When Bi impurity at the Σ9 (114)[1-10] symmetric tilt grain boundary in face-centered cubic Cu (1.08 nm² per solute atom) is calculated with r2SCAN (remark: this method missed its lab check), the segregation energy from a substitutional site in bulk Cu (negative if bound) (most stable site) is -0.97 eV.